First-principles data

Crystal	Space group	Case	Method	Remark	Result
non-crystalline InGaZnO₄	-	Ga atom (bonded to 4 O; 3.30 Å from the defect) at an O vacancy holding one H (charge +1; as H on metal; the missing O was bonded to 1 Ga and 2 Zn; nearest metals Ga at 1.7 Å, Zn at 2.2 Å, Zn at 2.3 Å, Ga at 3.2 Å and Ga at 3.4 Å)	r2SCAN	such values missed their lab check; a learned potential made the glass	quadrupole interaction constant C_Q of the ⁷¹Ga nucleus 24.0 MHz; electric-field-gradient (EFG) asymmetry η 0.20
VRh₃	#221	after r2SCAN structural relaxation	r2SCAN	-	average Fermi velocity 6.06 ×10⁵ m/s